Computed values

ScAlN2 in R-3m (+3% uniaxial strain along [11-20], other dimensions held) was studied in PET-OMat-S (machine-learned potential) (remark: without LO-TO splitting), where its highest optical phonon frequency at Γ equals 645 cm^-1.